DFT results

compound & space group & case & theory & remark & substitutional energy [eV] \\
\hline
tetragonal MgTiPdIn & P4mm & substitutional Cd on the In site, 1 in 8 & vdW-DF-C09 & doubtful: it includes the strain energy of another functional's geometry & 0.08 \\
Cr3Si-type Nb3Al & - & substitutional Cu on the Nb site, 1 in 24 & PBEsol & - & 0.28 \\